When Mn3SnCl8 [R-3m] is calculated with r²SCAN+U+rVV10, the average on-site plus induced spin moment μs per Mn is 5 μ_B. When ScFe2Sr3O9 [P-3m1] is calculated with r²SCAN, the average on-site plus induced spin moment μs per Fe is 3.49 μ_B. We ran r²SCAN on Mn2CaSrO6 [Cmmm] and found that its average on-site plus induced spin moment μs per Mn is 2.9 μ_B. We ran r²SCAN+U on In2FeNa3O6 [C2/m] and found that its average on-site plus induced spin moment μs per Fe is 5 μ_B. We ran r²SCAN on InMnYSe3 [P2_1/m] and found that its average on-site plus induced spin moment μs per Mn is 4.82 μ_B. When Ru4MnV5 [P4/mmm] is calculated with r²SCAN, the average on-site plus induced spin moment μs per Mn is 2.17 μ_B. When MoRb2Br2F4 [I4/mmm] is calculated with r²SCAN+U+rVV10, the average on-site plus induced spin moment μs per Mo is 2 μ_B. We ran r²SCAN+U on CuNi2P2O8 [P-1] and found that its average on-site plus induced spin moment μs per Cu is 1 μ_B and its average on-site plus induced spin moment μs per Ni is 2 μ_B. When ScY3Sb2 [Ibam] is calculated with r²SCAN, the average on-site plus induced spin moment μs per Sc is 0.55 μ_B. When C8H16MnN8O6 [P2_1/c] is calculated with r²SCAN+rVV10, the average on-site plus induced spin moment μs per Mn is 5 μ_B. When C22H12MnO8 [P-1] is calculated with r²SCAN+rVV10, the average on-site plus induced spin moment μs per Mn is 5 μ_B. We ran r²SCAN+U on Na2CuP4O12 [C2/c] and found that its average on-site plus induced spin moment μs per Cu is 1 μ_B. We ran r²SCAN on TaMgBa2O6 [Fm-3m] and found that its average on-site plus induced spin moment μs per O is 0.17 μ_B. We ran r²SCAN on MnAgK2Br6 [P2_1/c] and found that its average on-site plus induced spin moment μs per Mn is 3.99 μ_B. We ran r²SCAN+U on V2SiO4 [Fd-3m] and found that its average on-site plus induced spin moment μs per V is 3 μ_B. When ZnRuFeW [F-43m] is calculated with r²SCAN (remark: With all its spins parallel, the crystal lies 92 meV per spin above this order in r2SCAN, which is far less than in the model. So its spins don't follow the model, and none of these values can be relied on), the average on-site plus induced spin moment μs per Fe is 1.68 μ_B. When SrMoCoP2 [I-4m2] is calculated with r²SCAN (remark: With all its spins parallel, the crystal lies 22 meV per spin above this order in r2SCAN, which is far more than in the model. So its spins don't follow the model, and none of these values can be relied on), the average on-site plus induced spin moment μs per Co is 1.34 μ_B. We ran r²SCAN on CuLu2O4 [I4/mmm] and found that its average on-site plus induced spin moment μs per Cu is 0.58 μ_B. We ran r²SCAN+U on Mn2BaCs3F9 [P-3m1] and found that its average on-site plus induced spin moment μs per Mn is 5 μ_B. We ran r²SCAN+U on FeLuKO3 [Cmcm] and found that its average on-site plus induced spin moment μs per Fe is 4 μ_B. We ran r²SCAN on A-site-ordered perovskite Ru4Cu3SrO12 and found that its average on-site plus induced spin moment μs per Cu is 0.51 μ_B and its average on-site plus induced spin moment μs per Ru is 1.63 μ_B. We ran r²SCAN+U on CoMnTeO6 [P42nm] and found that its average on-site plus induced spin moment μs per Co is 3 μ_B and its average on-site plus induced spin moment μs per Mn is 3 μ_B. When MnEuSbF [P4/nmm] is calculated with r²SCAN+U, the average on-site plus induced spin moment μs per Eu is 7 μ_B and the average on-site plus induced spin moment μs per Mn is 4.73 μ_B. We ran r²SCAN+U+rVV10 on Mn2KRb3Cl8 [P-3m1] and found that its average on-site plus induced spin moment μs per Mn is 5 μ_B.